DFT results

PBE+D3(BJ) predicts that a neutral S self-interstitial (S_i) in HfSSe (P-6m2, No. 187) (24-atom supercell, referenced to the pure elements) has a formation energy of 0.03 eV.

LDA predicts that the (110) facet of Fe3Sn (Fm-3m, No. 225) (t_film = 4.2 Å) (remark: doubtful: it includes the strain energy of another functional's geometry) has a surface energy of 1.89 J/m2.

MACE-MPA-0 (machine-learned potential) gives a neutral vacancy on the C sublattice (V_C) in ZrNbCN (P4/mmm, No. 123) (32-atom supercell, referenced to the pure elements) a formation energy of 1.00 eV.

optB88-vdW predicts that the (11-20) facet of delafossite AgInO2 (R-3m, No. 166) (t_film = 9.9 Å) has a calculated band gap of 0.51 eV. Measurements on bulk AgInO2 (R-3m) find a band gap of 2.0 eV.